DFT results

[PBEsol on HSE06 geometries] zinc-blende GaP (F-43m), Cd on Ga's site next to interstitial H, charge -1, spin 1/2, about C3v symmetry, nucleus: P with 3 Ga at 2.32 to 2.33 Å and 1 Cd at 2.50 Å, 5.6 Å from the atom with the most spin, mean of 3 alike (remark: this charge is never the stable one; the isotropic part lacks core polarization; in a test radical the isotropic part was over 25% off the all-electron value): isotropic ³¹P hyperfine coupling a = 41.7 MHz, axial ³¹P hyperfine coupling b (A∥ = a + 2b) = 4.57 MHz